First-principles data

| Formula | Symmetry | Case | Functional | Remark | Result |
|---|---|---|---|---|---|
| Ta2N | P-31m, No. 162 | solute Ag atoms, chemical potentials bounded by the elemental phases or spontaneous vacancy formation, competing compounds not considered | r2SCAN | not checked against measurements | equilibrium activation energy of diffusion as an interstitial, from its most stable site (Ta-rich) 5.85 eV; equilibrium activation energy of diffusion as an interstitial, from its most stable site (N-rich) 7.40 eV |
| MoN | Pnma | dissolved Al, rich limits set by the pure elements or spontaneous vacancies, ignoring other compounds | RPBE on r2SCAN geometries | not checked against measurements; the perfect host can distort, which makes this less sure; this route is in doubt | equilibrium activation energy of diffusion as an interstitial, from its most stable site (Mo-rich) 8.54 eV; equilibrium activation energy of diffusion as an interstitial, from its most stable site (N-rich) 8.98 eV |
| NiSi | Pnma, No. 62 | solute Ge atoms, chemical potentials bounded by the elemental phases or spontaneous vacancy formation, competing compounds not considered | r2SCAN | not checked against measurements | equilibrium activation energy of diffusion as an interstitial, from its most stable site (Ni-rich) 5.50 eV; equilibrium activation energy of diffusion as an interstitial, from its most stable site (Si-rich) 4.55 eV |
| TaC | Fm-3m | dissolved Co, rich limits set by the pure elements or spontaneous vacancies, ignoring other compounds | PBEsol on r2SCAN geometries | not checked against measurements | equilibrium activation energy of diffusion as an interstitial, from its most stable site (Ta-rich) 4.68 eV; equilibrium activation energy of diffusion as an interstitial, from its most stable site (C-rich) 4.74 eV |